## CCHCHCCHC(a) → CCHCHC(a) + CHC(a), RuAl(110), Al/Ru termination
r2SCAN+rVV10//rev-vdW-DF2 results
remark: the same calculation in rev-vdW-DF2 missed its lab check; the slab's lower magnetic state isn't used
E_TS − E_IS, with the adsorbed reactant as initial state: 1.24 eV

## the reaction SiH2Cl2* → SiH2Cl* + Cl* on Si-terminated Mo3Si(110) precovered with 7.4 Br per nm², 1.35 nm² cell
optB88-vdW//rev-vdW-DF2 results
remark: the same calculation in rev-vdW-DF2 missed its lab check on clean surfaces' barriers
E_TS − E_IS, with the adsorbed reactant as initial state: 2.55 eV
reverse barrier height, E_b,rev, from products at infinite separation on the surface: 1.03 eV
E_TS − E(gas-phase reactant): 2.14 eV

## HCOOH(a) → COOH(a) + H(a) on the Mo(110) surface with a preadsorbed iodine density of 5.3 atoms/nm², surface cell area 1.12 nm²
optB88-vdW//rev-vdW-DF2 results
remark: the same calculation in rev-vdW-DF2 missed its lab check on clean surfaces' barriers; the barrier may be too high, as the path starts above the reactants' lowest state; the layer rearranges into a higher form than its reference, and a lower one may exist
E_TS − E_IS, with the adsorbed reactant as initial state: 0.41 eV
reverse barrier height, E_b,rev, from products at infinite separation on the surface: 0.92 eV
E_TS(covered) − E_TS(clean), both relative to the gas phase: 0.82 eV

## elementary step CH3CH2I* → CH2CH2I* + H* on the Ir(111) surface precovered by 2.5 Me-amd nm⁻², 1.61 nm² cell, Me-amd: N,N'-dimethylacetamidinate
RPBE//rev-vdW-DF2 results
remark: the reactant is unbound in this method, so this means little
E_TS − E_IS, with the adsorbed reactant as initial state: 0.94 eV

## CH3OH* → CH3O* + H* on Ru(0001) with 1.9 chd per nm², 1.59 nm² cell, chd: 1,3-cyclohexadiene
rev-vdW-DF2 results
remark: this method missed its lab check on clean surfaces' barriers
E_TS − E_IS, with the adsorbed reactant as initial state: 0.62 eV
reverse barrier height, E_b,rev, from products at infinite separation on the surface: 1.19 eV

## AlH(CH3)2* → Al(CH3)2* + H* on NiAl(110) (Al/Ni-terminated) with 1.2 nm⁻² of preadsorbed 1,4-diisopropyl-1,4-diazabutadiene, 1.64 nm² cell, iPr-dad: 1,4-diisopropyl-1,4-diazabutadiene
rev-vdW-DF2 results
remark: this method missed its lab check on clean surfaces' barriers
E_TS − E_IS, with the adsorbed reactant as initial state: 0.04 eV
reverse barrier height, E_b,rev, from products at infinite separation on the surface: 0.19 eV
E_TS − E(gas-phase reactant): -1.80 eV

## O transfer from adsorbed cyclo[CH(O)CHCH2CH2CHCH] to the Rh(100) surface to form adsorbed chd, chd: 1,3-cyclohexadiene
r2SCAN+rVV10//rev-vdW-DF2 results
remark: the same calculation in rev-vdW-DF2 missed its lab check
E_TS − E_IS, with the adsorbed reactant as initial state: 0.97 eV

## Nb(CH3)3Cl2* dissociation to Nb(CH2)(CH3)2Cl2* + H* on the (10-12) face of Si-terminated NbSi2 carrying 3.3 N(CH3)2 per nm², surface cell area 1.53 nm²
RPBE//rev-vdW-DF2 results
remark: the layer rearranges into a higher form than its reference, and a lower one may exist; the search may have missed a lower arrangement of the layer; the reactant is unbound in this method, so this means little
E_TS − E_IS, with the adsorbed reactant as initial state: 0.50 eV

## elementary step cyclo[CH(SiI2)CHCHCHCH]* → (Cp)* + SiI2* on Sc/Si-terminated (010) ScSi in the c < a < b axis convention
RPBE//rev-vdW-DF2 results
remark: a reactant or product has no intact minimum; further bonds break past the saddle
E_TS − E_IS, with the adsorbed reactant as initial state: 0.34 eV

## the reaction CH2* → CH* + H* on Si-terminated HfSi(210) (axes b < c < a)
optB88-vdW//rev-vdW-DF2 results
remark: the same calculation in rev-vdW-DF2 missed its lab check
E_TS − E_IS, with the adsorbed reactant as initial state: 1.00 eV

## reaction Cu(acac)2* → Cu(CH3C(O)CHC(CH2)O)(acac)* + H* on Al/Cu-terminated θ-CuAl2(101), acac: acetylacetonate
rev-vdW-DF2 results
remark: this method missed its lab check; it probably has a faster way to split
E_TS − E_IS, with the adsorbed reactant as initial state: 0.77 eV
E_TS − E(gas-phase reactant): -3.71 eV

## elementary step *Hf(NH2)I3 → *Hf(HI)(NH)I2 on the Hf/N-terminated (100) surface of HfN
RPBE//rev-vdW-DF2 results
E_TS − E_IS, with the adsorbed reactant as initial state: 2.51 eV

## formation of Al(CH3)2* and H* from AlH(CH3)2* on the Al/Rh-terminated RhAl(110) slab with Al preadsorbed at an areal density of 15.8 nm⁻², surface cell area 1.01 nm²
rev-vdW-DF2 results
remark: this method missed its lab check on clean surfaces' barriers; the surface itself rearranges
E_TS − E_IS, with the adsorbed reactant as initial state: 0.32 eV
reverse barrier height, E_b,rev, from products at infinite separation on the surface: 0.08 eV
E_TS − E(gas-phase reactant): -1.18 eV

## elementary step *Al(CH3CH(CH2)CH3)(CH2CHCH2) → *Al(CH3CH(CH2)CH3) + *CH2CHCH2 on Ni2Al3(10-11) (Al termination)
optB88-vdW//rev-vdW-DF2 results
remark: the same calculation in rev-vdW-DF2 missed its lab check; the saddle has no imaginary mode on a rigid slab; the barrier may be too low, as DFT didn't follow the whole path
E_TS − E_IS, with the adsorbed reactant as initial state: 0.06 eV

## decomposition of CH3CHCH2N(CH3)CH3* into CH3N(CH3)CH2CHCH2* and H* over Ni/Si-terminated NiSi(010) (lattice constants ordered b < a < c)
optB88-vdW//rev-vdW-DF2 results
remark: the same calculation in rev-vdW-DF2 missed its lab check
E_TS − E_IS, with the adsorbed reactant as initial state: 1.59 eV

## reaction Co(tmeda)Cl* → CoCl* + tmeda* on Co/Si-terminated CoSi2(110), tmeda: tetramethylethylenediamine
r2SCAN+rVV10//rev-vdW-DF2 results
remark: the same calculation in rev-vdW-DF2 missed its lab check; DFT didn't follow the whole path
E_TS − E_IS, with the adsorbed reactant as initial state: 0.74 eV

## decomposition of SiH3N(CH3)2* to N(CH3)2* + SiH3* on C54-structured TiSi2(111) with Si termination and a precoverage of 1.7 C6H6/nm², surface cell area 1.82 nm²
rev-vdW-DF2 results
remark: this method missed its lab check on clean surfaces' barriers; the barrier may be too high, as the path starts above the reactants' lowest state
E_TS − E_IS, with the adsorbed reactant as initial state: 0.34 eV

## dissociation of SiH3CH3* into SiH2CH3* and H* on the Si-terminated (112) surface of tetragonal MoSi2 precovered with 16.9 Si/nm², surface cell area 1.24 nm²
rev-vdW-DF2 results
remark: this method missed its lab check on clean surfaces' barriers; the surface itself rearranges; the layer rearranges into a lower form than its reference; the layer has a lower arrangement that the search missed; counts from the reactant's rearranged layer
E_TS − E_IS, with the adsorbed reactant as initial state: 0.34 eV

## cleavage of AlCl3* into AlCl2* and Cl* on Al3Sc(111) with Al/Sc termination and 3.0 preadsorbed Cp per nm², surface cell area 2.03 nm²
optB88-vdW//rev-vdW-DF2 results
remark: the same calculation in rev-vdW-DF2 missed its lab check on clean surfaces' barriers; the surface itself rearranges; the saddle has no imaginary mode on a rigid slab; may include a further rebuilding of the surface
E_TS − E_IS, with the adsorbed reactant as initial state: 0.38 eV

## surface reaction CH3CHC_ads → CH2CHC_ads + H_ads on single-crystal Pt(111)
RPBE//rev-vdW-DF2 results
E_TS − E_IS, with the adsorbed reactant as initial state: 1.02 eV

## splitting of adsorbed SiH3N(CH3)2 into adsorbed SiH2N(CH3)2 and one hydrogen adatom on Si-terminated TaSi2(10-12) with silicon predeposited at an areal density of 11.8 atoms/nm², surface cell area 1.53 nm²
optB88-vdW//rev-vdW-DF2 results
remark: the same calculation in rev-vdW-DF2 missed its lab check on clean surfaces' barriers; the saddle has no imaginary mode on a rigid slab
E_TS − E_IS, with the adsorbed reactant as initial state: 0.73 eV
E_TS − E(gas-phase reactant): -0.37 eV

## dissociation of adsorbed SiH3CH3 into adsorbed CH3 and SiH3 on the Ru/Si-terminated (110) surface of CsCl-structured RuSi bearing 14.4 Si atoms per nm², surface cell area 0.97 nm²
r2SCAN+rVV10//rev-vdW-DF2 results
remark: the same calculation in rev-vdW-DF2 missed its lab check on clean surfaces' barriers
E_TS − E_IS, with the adsorbed reactant as initial state: 2.11 eV
E_TS − E(gas-phase reactant): 1.81 eV

## reaction Ti(N(CH3)2)2Cl2* → Ti(N(CH3)2)2Cl* + Cl* on Al-terminated Al3Ti(110) precovered with 2.9 CH3CH(CH2)CH3 per nm², surface cell area 1.4 nm²
RPBE//rev-vdW-DF2 results
remark: the layer rearranges into a higher form than its reference, and a lower one may exist; the barrier may be too high, as the path starts above the reactants' lowest state; the search may have missed a lower arrangement of the layer; the reactant is unbound in this method, so this means little
E_TS − E_IS, with the adsorbed reactant as initial state: 0.33 eV

## reaction Ti(CH3)Cl3* → Ti(CH3)Cl2* + Cl* on Al-terminated γ-TiAl(110) precovered with 8.8 Cl per nm², surface cell area 1.37 nm²
optB88-vdW//rev-vdW-DF2 results
remark: the same calculation in rev-vdW-DF2 missed its lab check on clean surfaces' barriers; the surface itself rearranges; the layer rearranges into a lower form than its reference; an adsorbed state may be short-lived; counts from the reactant's rearranged layer; the top may be too high, as its layer is in a higher form than the reactant's; the search may have missed a lower arrangement of the layer; may include a further rebuilding of the surface; the layer is metastable; only an estimate, as no saddle converged
E_TS − E_IS, with the adsorbed reactant as initial state: 3.02 eV